an O vacancy with 2 La in place of 2 Hf beside it near the interface of amorphous HfO2 on amorphous In2O3, 1.0 Å into the amorphous HfO2 from interface 1 by HISS (remark: one site in one model; shallow levels aren't counted) → stable defect charge at EF − EV = 0, with EV that of a-In2O3 2 e, defect charge state with the Fermi level at the conduction band edge of amorphous In2O3 0.00 e